First-principles data

Formula; Space group; System; Theory; Remark; Relative energy E_rel vs. the P4/mmm (form 1) polymorph [meV/atom]
barium calcium zirconium oxide (BaCaZr2O6); P4/mmm, no. 123; P4/mmm configuration 2 prior to optimization; LDA (VWN); doubtful: it includes the strain energy of another functional's geometry; -4.21